DFT results

At the r²SCAN level, a neutral N vacancy (site 6 of 6) in ScGa2Al3N6 (P3m1, no. 156) (pure-element reservoirs, 36-atom supercell) shows a formation energy of 4.62 eV. At the r²SCAN level, a neutral Pd-on-Cu antisite defect in Pd5Au2Cu (Pbam, no. 55) (pure-element reservoirs, 32-atom supercell) shows a formation energy of 0.23 eV. At the r2SCAN+SOC level, a neutral Zr-on-Au antisite defect (next to 5 Au and 5 Zr) in Zr2PdAu3 (P4mm, no. 99) (pure-element reservoirs, 24-atom supercell) shows a formation energy of 2.13 eV. According to PET-MAD-S 1.6 (machine-learned potential), a neutral Ga vacancy (5-fold site) in Ca2Ir4Ga3Sn (P-4m2, no. 115) (pure-element reservoirs, 30-atom supercell) has a formation energy of 3.01 eV. According to GGA-PBEsol, a neutral Hf-on-Te antisite defect in HfTe (P-6m2, no. 187) (36-atom cell, Te-rich growth conditions) has a formation energy of 6.07 eV. At the r2SCAN+SOC level, a neutral S vacancy (site 2 of 2) in Y8C3NS4 (R-3m) (32-atom cell, from the pure elements) shows a formation energy of 5.06 eV. At the GGA-PBEsol level, a neutral S vacancy in Pb7S6Se (R-3, no. 148) (pure-element reservoirs, 28-atom supercell) (remark: doubtful) shows a formation energy of 1.80 eV. According to HSE, a neutral Ca vacancy in rubidium calcium chloride (R3c, no. 161) (pure-element reservoirs, 40-atom supercell) (remark: doubtful: it includes the strain energy of another functional's geometry) has a formation energy of 11.26 eV.